DFT results

Within r²SCAN, rhenium at the silicon position (ReSi) in β-Si3N4 (P63/m) is found to have a net atomic charge of Re from Bader analysis, defect charge state -3 of 1.02 e.